Computed values

Task: estimate the HSE06 hybrid DFT result for Cd2HgS2Te (space group Imm2) (-1.5% biaxial strain in the (010) plane).
Answer: softest optical mode frequency at q = 0 (negative if unstable) 32.68 1/cm

Task: estimate the DFT (PBEsol) result for Ge2SSe (space group I-42d).
Answer: E_form 0.04 eV/atom